* otherwise bare Si(001)-(2×1), reaction GeH3* → GeH2* + H* (decomposition of an adsorbed fragment; the group's H moves to a surface Si atom that is three or more bonds from its site, and its Ge atom bonds to a surface Si atom that is two bonds from its site) at the two atoms of one dimer (Si-GeH3 and Si-H), surface cell area 2.36 nm²: transition-state theory on HSE06-D3(BJ)//r2SCAN+rVV10 (remark: r2SCAN+rVV10 missed its lab check on barriers; a lower path may exist; its electronic state is in doubt; the path was followed in a higher electronic state) log10 of the rate coefficient for crossing the barrier, in s⁻¹, at 400 °C 6.8, log10 of the rate coefficient for crossing the barrier, in s⁻¹, at 600 °C 8.2, log10 of the rate coefficient for crossing the barrier, in s⁻¹, at 800 °C 9.1, log10 of the rate coefficient for crossing the barrier, in s⁻¹, at 1000 °C 9.7
* clean (2×1)-reconstructed Si0.5Ge0.5(001) under −2.0% epitaxial strain, matched to Si, reaction SiH3CH3(g) → SiH2CH3* + H* (dissociative adsorption) at the two atoms of one dimer (bare Si and bare Si), surface cell area 2.36 nm²: transition-state theory on r2SCAN+rVV10 (remark: this method missed its lab check on barriers; one random arrangement of the alloy) log10 of the reaction rate per free site in s⁻¹ from the gas at 1 Torr and 400 °C 2.8, log10 of the reaction rate per free site in s⁻¹ from the gas at 1 Torr and 600 °C 2.6, log10 of the reaction rate per free site in s⁻¹ from the gas at 1 Torr and 800 °C 2.5, log10 of the reaction rate per free site in s⁻¹ from the gas at 1 Torr and 1000 °C 2.5, common logarithm of the rate constant in s⁻¹ for the adsorbed reactant to cross the barrier at 400 °C 9.8, common logarithm of the rate constant in s⁻¹ for the adsorbed reactant to cross the barrier at 600 °C 10.3
* cubic Y2O3 [Ia-3], interstitial H next to interstitial O, charge +1, atom: O with 1 O at 1.48 Å and 3 Y at 2.21 to 2.35 Å, bonded to the defect's own O: PBEsol ΔSCF on r2SCAN geometries (remark: such values missed their lab check) O 1s binding energy shift with respect to the pristine bulk 2.90 eV
* vacant O site in amorphous In–Ga–Zn oxide (In:Ga:Zn = 3:2:1), 174-atom supercell, sample 4: DD-PBE0 + transition-state theory with r2SCAN prefactors (remark: a learned potential made the glass; not checked against measurements; corrected for the glass's own relaxation; a lower path may be missing) log10 D (cm²/s) at 100 °C, q = +2 -22.7, log10 D (cm²/s) at 200 °C, q = +2 -18.2, log10 D (cm²/s) at 300 °C, q = +2 -15.2, log10 D (cm²/s) at 400 °C, q = +2 -13.1
* proton dissociation step [Ru(NH3)(H2O)5]^2+ <=> [Ru(NH3)(OH)(H2O)4]^+ + H^+ in water: ωB97M-V/SMD//B3LYP-D4 with 12 explicit outer waters plus a DLPNO-CCSD(T) correction found without them (remark: the same calculation in ωB97M-V/SMD missed its lab check; the method's mean absolute error on like measurements is 1.9 log units) dissociation constant (pKa, 25 °C) 8.8
* the gas-phase dissociation AsH2(SMe)⁺ → AsH2⁺ + SMe: ωB97M-V//ωB97X-D3(BJ) (remark: not checked against measurements) ΔE_diss(0 K) 3.12 eV
* gaseous Ru(mmp)2, mmp: 1-methoxy-2-methyl-2-propoxo: ωB97M-V//PBE0-D3(BJ) spin multiplicity of the ground state 3
* MoO2(CH3)Cl* fragmentation step giving MoO2Cl* + CH3* on an Mo(111) slab: harmonic transition-state theory on rev-vdW-DF2 (remark: this method missed its lab check on barriers) log10(kf/s⁻¹) at 200 °C 12.5, log10(kf/s⁻¹) at 300 °C 12.6, log10(kf/s⁻¹) at 400 °C 12.6, log10 of the reverse rate constant in s⁻¹ at 300 °C, per site at unit coverages 9.5
* gaseous molybdenum hexafluoride (MoF6), F atom (bonded to Mo; one of 6 alike), isolated molecule: PBEsol ΔSCF on r2SCAN+rVV10 geometries (remark: its lab check passed, but lacked some of these elements) F 1s core ionization energy (vacuum-level reference, calibrated using one measured peak) 693.10 eV, ΔBE(F 1s) vs. F bonded to H in HF(g) -1.21 eV
* α-quartz silicon dioxide [P3221, #154], substitutional carbon on the silicon site (C_Si), charge -1, spin 1/2, about C1 symmetry, nucleus: Si with 4 O at 1.61 to 1.63 Å, 2.65 Å from the atom with the most spin: PBEsol on HSE06 geometries (remark: this charge is never the stable one; the isotropic part lacks core polarization) Fermi-contact hyperfine coupling a for silicon-29 -22.2 MHz, b(²⁹Si) (A∥ = a + 2b) -2.31 MHz
* the gas-phase protolysis MoO2F2 + CH3OH → MoO2(CH3O)F + HF: transition-state theory with Eckart tunneling on r2SCAN-D4//ωB97X-D3(BJ) (remark: the same calculation in ωB97M-V missed its lab check on rates) log10 k at 100 °C (high-pressure limit, k in cm³ molecule⁻¹ s⁻¹) -14.5, log10 k at 200 °C (high-pressure limit, k in cm³ molecule⁻¹ s⁻¹) -14.5, log10 k at 300 °C (high-pressure limit, k in cm³ molecule⁻¹ s⁻¹) -14.4, log10 k at 400 °C (high-pressure limit, k in cm³ molecule⁻¹ s⁻¹) -14.4
* aqueous [IrCl3(H2O)3] complex, octahedral, spin multiplicity 1: ωB97M-V/SMD//B3LYP-D4 with no outer waters HOMO energy -8.933 eV, LUMO level (possibly a diffuse orbital) 0.386 eV, continuum solvation energy -135.7 kJ mol⁻¹, dipole moment μ 6.90 D
* gaseous disilazane, Si atom (bonded to 3 H and N; one of 2 alike), isolated gas-phase molecule: r2SCAN on r2SCAN+rVV10 geometries Bader effective charge of silicon in the ground state 2.73 e, atoms-in-molecules (AIM) charge on Si with the core vacancy present and its charge counted 2.16 e
* InGaZnO4 (amorphous), H atom (of a hydroxyl; nearest O at 0.969 and 2.27 Å; its O has Ga at 1.94 Å (which has 5 O), Zn at 2.25 Å (5 O), In at 2.39 Å (5 O)) at an O vacancy holding two H (charge +2; as one H on metal and a hydroxyl; the missing O was bonded to 3 In and 1 Zn; nearest metals In at 2.0 Å, In at 2.3 Å, In at 2.4 Å, Zn at 2.4 Å and Zn at 3.0 Å): r2SCAN (remark: such values missed their lab check, which had only other elements; a learned potential made the glass) C_Q(²H) 0.291 MHz, EFG asymmetry parameter η 0.03
* sublimation Cd2(S2CNEt2)4(s) → Cd2(S2CNEt2)4(g), molecular crystal, space group P21/c, Z = 2 in the primitive cell: PBE0-D4//rev-vdW-DF2 (remark: the same calculation in rev-vdW-DF2 missed its lab check on differences between like compounds) sublimation energy at 0 K without ZPE 223.2 kJ mol⁻¹, latent heat of sublimation at 298 K 219.7 kJ mol⁻¹, static sublimation energy (D4 dispersion term only) 225.3 kJ mol⁻¹
* thermal ALD of Ir on Ir(111) from Ir(acac)3, then HCOOH, doses: 10 Pa for 2 s then 100 Pa for 10 s, with 5 s purges, acac: acetylacetonate: a mean-field microkinetic model on rev-vdW-DF2 (worse than guessing on published processes) (remark: this model missed its lab check; the model has no sink for the precursor's carbon, so any that stays limits growth; self-limited growth, with solid C favoured) net number of Ir atoms deposited per unit area per cycle at 300 °C 0.53 atoms/nm²